Computed values

monoclinic HfS3 (P21/m); derived from perturbation theory for the dielectric response (r2SCAN); maximum refractive index n over all polarization directions: 2.80; max. principal BEC of Hf: 5.61 e
Cs2HfCl4F2 (C2/m); derived from perturbation theory for the dielectric response (r2SCAN); maximum refractive index n over all polarization directions: 1.62; max. principal BEC of Hf: 4.44 e
rhombohedral TlAsTe2 (R-3m); derived from perturbation theory for the dielectric response (r2SCAN); maximum refractive index n over all polarization directions: 5.85; average Tl BEC: 3.28 e
rhombohedral PbHgSnTe3 (R3m); derived from perturbation theory for the dielectric response (r2SCAN); maximum refractive index n over all polarization directions: 4.58; average Pb BEC: 4.21 e
monoclinic V2Mo2O11 (C2); derived from perturbation theory for the dielectric response (r2SCAN); maximum refractive index n over all polarization directions: 2.60; max. principal BEC of Mo: 10.58 e
orthorhombic K2NiP2 (Cmcm); derived from perturbation theory for the dielectric response (r2SCAN); maximum refractive index n over all polarization directions: 3.29; average Ni BEC: -0.43 e
LiPb2InSe4 (C2/m); derived from perturbation theory for the dielectric response (r2SCAN); maximum refractive index n over all polarization directions: 3.53; average In BEC: 4.75 e
monoclinic LiInGe2Se4 (C2/m); derived from perturbation theory for the dielectric response (r2SCAN); maximum refractive index n over all polarization directions: 3.91; average In BEC: 5.00 e
tetragonal CaSnS2 (I41/amd); derived from perturbation theory for the dielectric response (r2SCAN); maximum refractive index n over all polarization directions: 3.99; average Sn BEC: 4.97 e
rhombohedral RbAgSb2Te4 (R-3m); derived from perturbation theory for the dielectric response (r2SCAN); maximum refractive index n over all polarization directions: 4.78; average Sb BEC: 5.72 e
clausthalite (PbSe); derived from perturbation theory for the dielectric response (r2SCAN); maximum refractive index n over all polarization directions: 4.19; average Pb BEC: 4.85 e
rhombohedral NaSbTe2 (R-3m); derived from perturbation theory for the dielectric response (r2SCAN); maximum refractive index n over all polarization directions: 4.16; average Sb BEC: 5.40 e